Calculated properties

* half-Heusler BiNiSc [No. 216]: LDA wavenumber of the lowest-lying optical phonon at the Brillouin zone centre (negative if imaginary) 192.0 1/cm
* CaMgZn4As4 [P2/m], +0.75% shear strain between [100] and [010]: PBEsol wavenumber of the lowest-lying optical phonon at the Brillouin zone centre (negative if imaginary) 59.60 1/cm
* O6Pb2SnTi [No. 123]: PBE wavenumber of the lowest-lying optical phonon at the Brillouin zone centre (negative if imaginary) -213.2 1/cm
* AlInN2 [No. 12]: PBEsol wavenumber of the lowest-lying optical phonon at the Brillouin zone centre (negative if imaginary) -143.3 1/cm, relative permittivity εr (electronic contribution, averaged over directions) 7.429, direction-averaged n(0) 2.726
* Hg2Th [No. 194], -3.6% equibiaxial strain in (10-10), other strain components zero: PBEsol wavenumber of the lowest-lying optical phonon at the Brillouin zone centre (negative if imaginary) 59.80 1/cm
* NiAs-type nickel(II) sulfide, -1.2% equibiaxial strain in (11-20): PBEsol wavenumber of the lowest-lying optical phonon at the Brillouin zone centre (negative if imaginary) 76.57 1/cm
* MoO2, sheet: SevenNet-l3i5 (machine-learned potential) wavenumber of the lowest-lying optical phonon at the Brillouin zone centre (negative if imaginary) 303.1 1/cm
* AsNiTm [No. 216]: PET-OMat-S (machine-learned potential) wavenumber of the lowest-lying optical phonon at the Brillouin zone centre (negative if imaginary) 172.5 1/cm
* HfSe2, sheet, +0.8% uniaxial strain in its plane, at right angles to a shortest lattice vector: PBEsol wavenumber of the lowest-lying optical phonon at the Brillouin zone centre (negative if imaginary) 97.17 1/cm
* silica [No. 152]: LDA wavenumber of the lowest-lying optical phonon at the Brillouin zone centre (negative if imaginary) 128.8 1/cm, relative permittivity εr (electronic contribution, averaged over directions) 2.530, direction-averaged n(0) 1.591, double refraction (ne − no) 0.011; vs expt.: electronic permittivity = 2.4 (α-quartz), refractive index = 1.55 (quartz, rounded), size of the birefringence = 0.009 (quartz, amethyst quartz)
* niobium disulfide, free-standing 2D crystal, biaxial in-plane strain ε = +1.5%: MACE-MPA-0 (machine-learned potential) wavenumber of the lowest-lying optical phonon at the Brillouin zone centre (negative if imaginary) 172.9 1/cm
* Cd2SnGeO6 [R3]: MACE-MPA-0 (machine-learned potential) wavenumber of the lowest-lying optical phonon at the Brillouin zone centre (negative if imaginary) 78.79 1/cm
* AgPd2Sn [No. 216]: PET-OMAD-S (machine-learned potential) wavenumber of the lowest-lying optical phonon at the Brillouin zone centre (negative if imaginary) 124.3 1/cm
* CSTa2 [No. 166], -3.6% equibiaxial strain in (10-10), other strain components zero: PBEsol wavenumber of the lowest-lying optical phonon at the Brillouin zone centre (negative if imaginary) 167.3 1/cm
* SnSi3O8 [C2]: rigid-ion Morse (force field) wavenumber of the lowest-lying optical phonon at the Brillouin zone centre (negative if imaginary) 87.50 1/cm
* Mg4O8PbSi [No. 216]: MACE-MPA-0 (machine-learned potential) wavenumber of the lowest-lying optical phonon at the Brillouin zone centre (negative if imaginary) 130.1 1/cm